At the r2SCAN level, the neutral N vacancy (V_{N}) in Sr6Ge5N2 in Pmmn (N-rich) shows a defect formation enthalpy ΔHf of 1.86 eV.

At the r2SCAN level, the neutral O vacancy (V_{O}) in Sr2Zr7O16 (strontium zirconium oxide) in R-3 (O-rich) shows a defect formation enthalpy ΔHf of 6.12 eV.